the RPA on the spins' coupling (on r2SCAN+U's orbitals) gives pyrophanite (MnTiO3) an E_AFM − E_FM (RPA) of -29 meV per magnetic atom.
the RPA on the spins' coupling (on r2SCAN+U's orbitals) predicts that Sr2MnZrO6 in I4/m has an E_AFM − E_FM (RPA) of -13 meV per magnetic atom.
the RPA on the spins' coupling (on r2SCAN+U's orbitals) gives MnO2 in I4/m (u: 2.0) an E_AFM − E_FM (RPA) of -37 meV per magnetic atom and a single-anion-mediated magnetic coupling from the RPA of -9.3 meV.
the RPA on the spins' coupling (on r2SCAN+U's orbitals) gives Li2VF6 in P4_2/mnm (remark: too small to rank the orders) an E_AFM − E_FM (RPA) of 0.0 meV per magnetic atom.
RPA, on the try's structure predicts that KO3 in I4/mcm (remark: too small to rank the orders) has an E_AFM − E_FM (RPA) of 1 meV per magnetic atom.
the RPA on the spins' coupling (on r2SCAN+U's orbitals) predicts that CrTiBr6 in P-31c (remark: too small to rank the orders) has an E_AFM − E_FM (RPA) of -3 meV per magnetic atom.
the RPA on the spins' coupling (on r2SCAN+U's orbitals) gives Y3RuO6 in R-3 an E_AFM − E_FM (RPA) of 0.0 meV per magnetic atom.
the RPA on the spins' coupling (on r2SCAN+U's orbitals) gives K2NaVOF5 in I4mm (remark: too small to rank the orders) an E_AFM − E_FM (RPA) of 0.0 meV per magnetic atom.
the RPA on the spins' coupling (on r2SCAN+U's orbitals) predicts that MgMoF6 in R-3 (remark: too small to rank the orders) has an E_AFM − E_FM (RPA) of 0.0 meV per magnetic atom.
the RPA on the spins' coupling (on r2SCAN+U's orbitals) gives CaCr2Se4 in P2/m (remark: too small to rank the orders) an E_AFM − E_FM (RPA) of 2 meV per magnetic atom.
the RPA on the spins' coupling (on r2SCAN+U's orbitals) gives PdCrSbO6 in P4_2nm (remark: too small to rank the orders) an E_AFM − E_FM (RPA) of -3 meV per magnetic atom.
the RPA on the spins' coupling (on r2SCAN+U's orbitals) predicts that CuFeO3 in R-3 has an E_AFM − E_FM (RPA) of -260 meV per magnetic atom.
the RPA on the spins' coupling (on r2SCAN+U's orbitals) gives Li5Fe7O12 in C2 (u: 2.5) an E_AFM − E_FM (RPA) of -22 meV per magnetic atom.
the RPA on the spins' coupling (on r2SCAN+U's orbitals) gives Mn2Sb2O7 in C2/m (remark: too small to rank the orders) an E_AFM − E_FM (RPA) of -2 meV per magnetic atom.
the RPA on the spins' coupling (on r2SCAN+U's orbitals) gives LaMoO3 in Pnma an E_AFM − E_FM (RPA) of -134 meV per magnetic atom and a single-anion-mediated magnetic coupling from the RPA of -22.4 meV.
the RPA on the spins' coupling (on r2SCAN+U's orbitals) gives NiMnIn2O6 in P2_1/c (remark: too small to rank the orders) an E_AFM − E_FM (RPA) of 2 meV per magnetic atom.
the RPA on the spins' coupling (on r2SCAN+U's orbitals) gives Mg2MnF6 in P-31m (remark: too small to rank the orders) an E_AFM − E_FM (RPA) of 0.0 meV per magnetic atom.
the RPA on the spins' coupling (on r2SCAN+U's orbitals) gives LuVO3 in Pnma (remark: too small to rank the orders) an E_AFM − E_FM (RPA) of 0.0 meV per magnetic atom.
the RPA on the spins' coupling (on r2SCAN+U's orbitals) gives Cu2MnI4 in I-42m (remark: too small to rank the orders) an E_AFM − E_FM (RPA) of 0.0 meV per magnetic atom.
the RPA on the spins' coupling (on r2SCAN+U's orbitals) predicts that Mn2SiO3(OH)2·H2O in Pca2_1 has an E_AFM − E_FM (RPA) of -17 meV per magnetic atom.
the RPA on the spins' coupling (on r2SCAN+U's orbitals) gives Li4Fe3GaO8 in P-4m2 an E_AFM − E_FM (RPA) of -146 meV per magnetic atom.
the RPA on the spins' coupling (on r2SCAN+U's orbitals) gives Li4Mn3O8 in C2/m (remark: too small to rank the orders) an E_AFM − E_FM (RPA) of -2 meV per magnetic atom.
the RPA on the spins' coupling (on r2SCAN+U's orbitals) gives murdochite-type Ni6MnO8 an E_AFM − E_FM (RPA) of -95 meV per magnetic atom.
the RPA on the spins' coupling (on r2SCAN+U's orbitals) gives Li2Fe2Si3O10 in P1 an E_AFM − E_FM (RPA) of -13 meV per magnetic atom.